{"compound": "Al₂Sn₂S₅", "space_group": "No. 33", "method": "HSE06", "theoretical direct band gap [eV]": 2.47, "theoretical E_g (with SOC) [eV]": 2.34, "theoretical E_g^dir (with SOC) [eV]": 2.42}
{"compound": "Rb₂CdP₂O₇", "space_group": "No. 14", "method": "HSE06", "theoretical direct band gap [eV]": 5.50, "theoretical E_g (with SOC) [eV]": 5.37}
{"compound": "CsRbCl₂F₂", "space_group": "No. 107", "method": "HSE06", "theoretical direct band gap [eV]": 4.71, "theoretical E_g (with SOC) [eV]": 4.62}
{"compound": "Hg(SeH)Br", "space_group": "No. 8", "method": "HSE06", "theoretical direct band gap [eV]": 2.16, "theoretical E_g (with SOC) [eV]": 2.09, "theoretical E_g^dir (with SOC) [eV]": 2.11}
{"compound": "LiSn₂IBr₄", "space_group": "No. 12", "method": "r2SCAN+rVV10", "theoretical direct band gap [eV]": 2.59, "theoretical E_g (with SOC) [eV]": 2.40}
{"compound": "TlHgAuS₂", "space_group": "No. 13", "method": "HSE06", "theoretical direct band gap [eV]": 1.58, "theoretical E_g (with SOC) [eV]": 0.78, "theoretical E_g^dir (with SOC) [eV]": 1.48}
{"compound": "C₄H₂CsN₃O₄", "space_group": "No. 14", "method": "HSE06", "theoretical direct band gap [eV]": 5.00, "theoretical E_g (with SOC) [eV]": 4.96}
{"compound": "Ba₂BiAlTe₅", "space_group": "No. 36", "method": "HSE06", "theoretical direct band gap [eV]": 1.89, "theoretical E_g (with SOC) [eV]": 1.34, "theoretical E_g^dir (with SOC) [eV]": 1.42}